Simulation summary

rev-vdW-DF2 run on surface reaction NH(ads) → H(ads) + N(ads) on Al/Ru-terminated RuAl(110) finished: breaking N-H bond distance at the TS = 1.48 Å, ν_imag of the transition state (magnitude, slab frozen) = 1161 cm^-1, transition-state net Bader charge of the adsorbate = -1.06 e, ΔZPE‡ (forward) = -0.17 eV
r²SCAN+rVV10 run on a shorted capacitor of polar (Pca21) ZrO2 (001) between W(110) electrodes, 10 cation planes thick, bcc W strained to fit the film, abrupt single-domain model, polarization counted from cubic fluorite, planes counted from the interface that the polarization points away from (remark: not checked against measurements) finished: average atoms-in-molecules (AIM) charge per cation in cation layer 7 = 2.68 e, average atoms-in-molecules (AIM) charge per cation in cation layer 8 = 2.68 e, average atoms-in-molecules (AIM) charge per cation in cation layer 9 = 2.67 e, average atoms-in-molecules (AIM) charge per cation in cation layer 10 = 2.29 e
ωB97M-V//ωB97X-D3(BJ) run on vapor-phase conversion of Ta(CH₃)₃Cl₂ and CF₃ into Ta(CH₂)(CH₃)₂Cl₂ and CHF₃ by an abstraction mechanism (remark: this method missed its lab check on transition metals' reaction enthalpies) finished: reaction enthalpy ΔH_r (298 K) = -38.3 kJ/mol, ΔG of reaction at 100 °C and 1 bar = -42.7 kJ/mol, ΔG of reaction at 200 °C and 1 bar = -44.0 kJ/mol, ΔG of reaction at 300 °C and 1 bar = -45.3 kJ/mol, ΔG of reaction at 400 °C and 1 bar = -46.6 kJ/mol
HSE run on Sc_Al point defect close to the interface of amorphous Al₂O₃ on amorphous InGaZnO₄, 0.5 Å deep in the a-Al₂O₃ layer measured from interface 2, bonded to 4 O (remark: one site in one model) finished: net spin moment, q = 0 = 0.00 μ_B, length of the shortest bond formed by the Sc atom, with O, charge state 0 = 1.908 Å, net atomic charge on the Sc atom from IAO population analysis, charge state 0 = 1.37 e
r²SCAN molecular dynamics run on HCl-modified H:Si(100)-(2×1) (5.1 added HCl/nm², originally one H per dimer atom), recoil ejection of SiH3 from the surface, 1.18 nm² cell, 0 K, one simulation of a 4.047 eV kick along the outward normal to the whole SiH₃ unit, which is anchored by 1 Si-Si bond and whose Si sits 2.39 Å below the top atom finished: sphere-integrated magnetic moment on the SiH₃ fragment after 10.43 fs = 0.00 μ_B, sphere-integrated magnetic moment on the SiH₃ fragment after 23.01 fs = 0.00 μ_B, sphere-integrated magnetic moment on the SiH₃ fragment after 38.41 fs = 0.00 μ_B, sphere-integrated magnetic moment on the SiH₃ fragment after 62.61 fs = 0.19 μ_B, sphere-integrated magnetic moment on the SiH₃ fragment after 97.7 fs = 0.27 μ_B, sphere-integrated magnetic moment on the SiH₃ fragment after 147.89 fs = 0.32 μ_B
HSE run on fluorine substituting for oxygen in amorphous indium gallium oxide with In:Ga = 1:5, mean of 6 replaced O sites, each bonded to 3 Ga (remark: a learned potential made the glass; not checked against measurements) finished: Fermi level, counted upwards from the conduction band minimum, at which the ion takes two electrons and parts into a neutral O vacancy and a distant ion (charge +1) = 0.34 eV
r²SCAN+rVV10 on rev-vdW-DF2 geometries run on clean Rh(111) single-crystal surface, ordered monolayer of the phosphonic acid C12H27O3P (R-PO(OH)2 → RPO3* + H2, R = dodecyl) (remark: this kind of calculation missed its lab check) finished: surface coverage that minimizes the energy per molecule (out of 3.22, 4.02 and 4.6) = 4.02 molecules/nm²
r²SCAN run on amorphous In-Ga oxide (In:Ga = 1:2), 12 O atoms (those within 4 Å of the defect) at an O vacancy (charge 0; the missing O was bonded to 2 In and 2 Ga; nearest metals Ga at 1.5 Å, In at 1.8 Å, In at 2.2 Å, Ga at 2.5 Å and Ga at 3.7 Å) (remark: not checked against measurements; a learned potential made the glass) finished: mean O 1s ΔBE (initial state, same atoms, defective minus defect-free) = 0.04 eV
HSE06 ΔSCF on r²SCAN+rVV10 geometries run on HfO₂ (amorphous, 6.7 surface F per nm²), O atom (bonded to H and C, and to Hf of the surface; donating an H bond to F) of intact adsorbed EtOH, at a coverage of 0.84/nm² (remark: its lab check passed, but had no case like this; one small patch, and a learned potential made the glass; the surface is metastable, as it has a lower form; a bond of the surface opens) finished: O 1s core-level binding energy (CLBE, from the surface's pre-adsorption vacuum level, aligned to one measured peak) = 539.28 eV, O 1s chemical shift referenced to the substrate's own O 1s line = 3.65 eV
r²SCAN run on •N≡Ga2Al dangling bond with an added F, near the interface of Si₃N₄ on polar-face Al₀.₂₅Ga₀.₇₅N, distance from interface 2 1.1 Å, within Al₀.₂₅Ga₀.₇₅N, (000-1) N-face in contact with Si₃N₄ (remark: one site in one model; the site was built around H, so may be tight; a lower structure may be missing; the passivant doesn't stay bonded at the defect; the defect moves or rebonds away from this site; its depth differs with its charge; not checked against measurements) finished: energy of reaction for passivation, with the atomic chemical potential fixed by F₂ molecules and E_F at the centre of the Al₀.₂₅Ga₀.₇₅N band gap (negative if energy is released) = -2.48 eV, passivation energy using HF, liberating 1/2 H₂, negative when exothermic, with E_F at gap centre of Al₀.₂₅Ga₀.₇₅N = 0.34 eV
r²SCAN+rVV10//rev-vdW-DF2 run on dissociation of adsorbed SiH₃CH₃ into SiH₂CH₃* and H* on Si-terminated MoSi₂(112) (tetragonal phase) bearing 1.8 C₆H₆ per nm², slab cell with a surface area of 1.65 nm² (remark: the same calculation in rev-vdW-DF2 missed its lab check on clean surfaces' barriers; any barrier to entering the layer is left out) finished: transition-state energy relative to the gas-phase reactant = 0.17 eV
r²SCAN run on indium zinc oxide (amorphous, 1 In per 3 Zn), Zn atom (neighbours O at 1.95, 1.99, 2.04 and 2.07 Å; nearest metal Zn at 2.81 Å; 2.44 Å from the defect) at interstitial H (charge +1; as a hydroxyl; nearest metals Zn at 2.4 Å, Zn at 2.4 Å, Zn at 2.5 Å, Zn at 2.5 Å and In at 3.0 Å) (remark: such values missed their lab check; a learned potential made the glass; includes a lasting rearrangement of the glass) finished: zinc-67 quadrupolar coupling C_Q = -17.1 MHz, quadrupolar asymmetry parameter η_Q = 0.86
PBEsol ΔSCF on r²SCAN geometries run on sapphire (aluminum(III) oxide), Mg substituting for Al paired with Si substituting for Al, charge 0, atom: O with 1 Si at 1.84 Å, 2 Al at 1.84 to 1.89 Å and 1 Mg at 2.11 Å, 1.8 Å from the defect (remark: such values missed their lab check) finished: change in oxygen 1s binding energy from its perfect-crystal value = 0.12 eV
r²SCAN run on indium zinc oxide (amorphous, 5 In per 1 Zn), In atom (bonded to 4 O; to 5 O without the defect; 3.33 Å from the defect) at interstitial H (charge -1; as a hydroxyl; nearest metals In at 2.6 Å, In at 3.0 Å, In at 3.0 Å, In at 3.3 Å and In at 3.3 Å) (remark: such values missed their lab check, which had only other elements; a learned potential made the glass; the structure isn't a minimum in HSE06; it may ionize in a larger cell; metals trap two of the electrons, and in HSE06 such forms are almost never as stable as charge +1; includes a lasting rearrangement of the glass) finished: ¹¹⁵In NQCC (C_Q) = -266 MHz, quadrupolar asymmetry parameter η_Q = 0.74
r²SCAN with a full core hole run on amorphous In-Ga-Zn oxide (In:Ga:Zn = 2:2:1), O atom (neighbours Ga at 1.86 Å (which has 4 O), Ga at 1.90 Å (5 O), In at 2.14 Å (6 O)), defect-free, quenched sample 6, 1 eV broadening, energy scale calibrated to ZnO's measured peak (remark: such values missed their lab check; a learned potential made the glass) finished: onset energy of the oxygen K-edge NEXAFS spectrum at the 0.25 Mb level = 532.34 eV, spectral centroid E_c of the oxygen K-edge absorption in the range 528 to 548 eV = 538.81 eV, position of the 1st of 3 absorption peaks at the O K edge = 534.2 eV, absorption peak position E_peak at the O K edge (peak 2 of 3) = 537.5 eV, energy of the 3rd of 3 absorption maxima at the oxygen K edge = 545.4 eV
r²SCAN ΔSCF on HSE06 geometries run on non-crystalline Al₂O₃ layer over a non-crystalline InGaZn₄O₇ underlayer, O atom (bonded to 3 Al at 1.73 to 1.89 Å; 3.0 Å from the defect's centre; 3.8 Å into the amorphous Al2O3 from the interface) at an O vacancy with 2 N in place of 2 O beside it (charge +3; spin moment 1 μB; 0.8 Å into the amorphous Al2O3 from the interface) in a stack (remark: atoms' shifts narrowly missed their lab check; one small model of the interface; the mean of any spin-split line; includes a wider rearrangement of the stack; atoms move off their sites) finished: change in the same atom's O 1s binding energy on introducing the defect = 1.46 eV
LC-ωPBE-D3(BJ)/SMD//B3LYP-D4 run on Si–N bond cleavage by aqueous H₂F₃⁻ in the silicon nitride cluster model Si(NHSiH₃)F₂-NHSiH₃, 1 M etchant, 3 more waters treated explicitly, associative channel (remark: this method missed its lab check; in ωB97M-V/SMD it lies below a neighboring minimum, so is no barrier from that side) finished: Gibbs free energy change at 25 °C from the separated reactants to transition state 4 (in which 2 H transfers occur) = -27.9 kJ/mol
HSE run on zincblende gallium monophosphide, Br substituting for P finished: highest thermodynamically stable charge state = 2 e, minimum stable charge q_min = 0.00 e
r²SCAN on HSE06 geometries run on BN (F-43m), O on N's site next to a vacancy of B, charge +1, spin 3/2, about C3v symmetry, nucleus: B with 4 N at 1.53 to 1.57 Å, 1.53 Å from the atom with the most spin, mean of 3 alike (remark: a state with opposed spins is lower; not HSE06's ground state) finished: nuclear quadrupole coupling constant of ¹¹B = 0.34 MHz, site spin magnetisation (Voronoi-cell integration) = -0.008 electrons
RPBE//rev-vdW-DF2 run on reaction Ir(C2H4)2(acac)* → Ir(C2H4)2* + acac* on Ir(111) precovered with 5.6 CO per nm², 1.61 nm² cell, acac: acetylacetonate (remark: DFT didn't follow the whole path; the reactant is unbound in this method, so this means little) finished: activation barrier relative to the adsorbed reactant = 0.61 eV
r²SCAN run on non-crystalline In–Ga–Zn oxide with [In]:[Ga]:[Zn] = 2:3:1, In atom (bonded to 6 O; 2.78 Å from the defect) at interstitial H (charge -1; as H on metal; nearest metals Zn at 1.7 Å, Zn at 2.0 Å, In at 2.4 Å, In at 2.8 Å and Ga at 3.6 Å) (remark: such values missed their lab check, which had only other elements; a learned potential made the glass; usually not the lowest form at this charge; includes a lasting rearrangement of the glass) finished: ¹¹⁵In NQCC (C_Q) = 254 MHz, quadrupolar asymmetry parameter η_Q = 0.57
r²SCAN+rVV10 run on short-circuited W(110)/wurtzite AlN(0001)/W(110) capacitor, 8 cation planes thick, bcc W strained to fit the film, abrupt single-domain model, polarized from bottom to top, with one N vacancy in the layer of cation plane 2 from the bottom, one per 42 Å², neutral cell (remark: not checked against measurements) finished: distance from the removed atom's site to the nearest nitrogen after ionic relaxation = 2.89 Å, distance from the removed atom's site to the nearest aluminum after ionic relaxation = 1.82 Å
DD-PBE0 on HSE06 geometries run on beta-trisilicon tetranitride, Ir substituting for Si, charge -1, spin 1, about Cs symmetry, nucleus: Si with 4 N at 1.66 to 1.76 Å, 2.98 Å from the atom with the most spin, mean of 2 alike (remark: the ground state is unsure; the isotropic part lacks core polarization) finished: ²⁹Si isotropic hyperfine coupling constant = -7.87 MHz, ²⁹Si anisotropic hyperfine parameter b (with A∥ = a + 2b) = 0.65 MHz
HSE run on ZrSiO4 (I41/amd), N on O's site next to Y on Zr's site, charge 0, spin 1, about Cs symmetry, nucleus: O with 1 Si at 1.60 Å and 2 Zr at 2.14 to 2.28 Å, 2.7 Å from the atom with the most spin, mean of 2 alike finished: ¹⁷O A-tensor eigenvalue of smallest magnitude = 0.78 MHz, ¹⁷O A-tensor eigenvalue of intermediate magnitude = 1.22 MHz, ¹⁷O principal hyperfine coupling constant (largest in magnitude) = -7.77 MHz, core contribution to the ¹⁷O Fermi contact term = 2.35 MHz
DD-r²SCAN run on ordered Hf₀.₅Zr₀.₅O₂ (Pc), C substituting for O paired with W substituting for Hf, ordered alloy, lowest-energy configuration for each charge state (remark: not checked against measurements) finished: relaxation volume ΔV_rel of the -1 charge state, Fermi energy at the valence band edge = 4.1 Å3, V_rel (q = -1, E_F = CBM) = 1.9 Å3
r²SCAN+rVV10 run on a free-standing (101) film of 6 cation layers cut from anatase (I41/amd) TiO2, 2×1 cell, bare, doped with 1 Hf for Ti per 39 Å² cell, dopants in the second cation layer (remark: not checked against measurements; the k-mesh can miss a band edge) finished: ionisation energy at the face closer to the dopants = 7.78 eV, E_vac − E_VBM at the far surface = 7.69 eV, surface electron affinity on the side of the slab closer to the dopants = 5.14 eV, surface electron affinity on the side of the slab furthest from the dopant atoms = 5.04 eV, calculated E_g (counting any surface states) = 2.6 eV
RPBE on rescaled PBEsol geometries run on tungsten silicide (WSi₂), (5 4 -3) face, C11b structure, unreconstructed, vicinal to (110) (remark: not checked against measurements) finished: electron work function = 4.2 eV
PBEsol on HSE06 geometries run on 4H-carborundum, Mg substituting for Si paired with Si on the C site, 4H polytype, charge +1, spin 1/2, on the hexagonal site of Si and the quasi-cubic site of C, about Cs symmetry, nucleus: C with 4 Si at 1.86 to 1.90 Å, 3.44 Å from the atom with the most spin, mean of 2 alike (remark: this charge is never the stable one) finished: carbon-13 contact hyperfine coupling = 5.61 MHz, ¹³C anisotropic hyperfine parameter b (A∥ = a + 2b) = 2.37 MHz, site spin magnetisation (Voronoi-cell integration) = 0.021 electrons
harmonic transition-state theory on optB88-vdW//rev-vdW-DF2 run on surface step SiI₂OC(CH₃)(CHC(CH₃)(O))* → SiIOC(CH₃)(CHC(CH₃)(O))* + I* on the Co/Si-terminated CoSi₂(110) surface (remark: the same calculation in rev-vdW-DF2 missed its lab check on barriers) finished: base-10 logarithm of the forward reaction rate constant in s⁻¹ at 200 °C = 11.7, base-10 logarithm of the forward reaction rate constant in s⁻¹ at 300 °C = 11.8, base-10 logarithm of the forward reaction rate constant in s⁻¹ at 400 °C = 11.9, log10 of the reverse rate coefficient in s⁻¹ per surface site at 300 °C, for unit coverages of the reacting species = 10.1
HSE run on a Si vacancy near the interface of SiO2 on Si0.5Ge0.5(001) strained to Si, 2.2 Å into the Si0.5Ge0.5 from interface 1, at a site bonded to 2 Ge + 2 Si (remark: one site in one model; this method missed its lab check) finished: 29Si isotropic hyperfine interaction at the main spin-bearing atom, charge state -1 = -305.0 MHz
harmonic transition-state theory on r²SCAN+rVV10//rev-vdW-DF2 run on elementary step SiH₃Br* → SiH₃* + Br* on the Si-terminated (210) surface of HfSi (cell with b < c < a) (remark: the same calculation in rev-vdW-DF2 missed its lab check on barriers; it probably has a faster way to split) finished: base-10 logarithm of the forward reaction rate constant in s⁻¹ at 200 °C = 6.9, base-10 logarithm of the forward reaction rate constant in s⁻¹ at 300 °C = 7.9, base-10 logarithm of the forward reaction rate constant in s⁻¹ at 400 °C = 8.7, log10 of the reverse rate coefficient in s⁻¹ per surface site at 300 °C, for unit coverages of the reacting species = 4.6, log10 of the reactive sticking coefficient at 300 °C = 0.0
rev-vdW-DF2 run on reaction of adsorbed NH₃ with adsorbed F to give adsorbed NH₂ and adsorbed HF on Ru(0001) pre-covered with 11.8 F atoms per nm², slab cell with a surface area of 1.02 nm² (remark: not checked against measurements; an adsorbed state may be short-lived) finished: ΔE of reaction with adsorbates at infinite separation = 0.55 eV